Computed values

crystal	space group	functional	remark	energy of mixing from Au3Cu4 and Pd3Cu4 in the I4/mmm structure [meV/atom]
Pd5AuCu8	No. 38	DFT-r2SCAN	doubtful: the cell and its end members may not have kept one structure	-18.71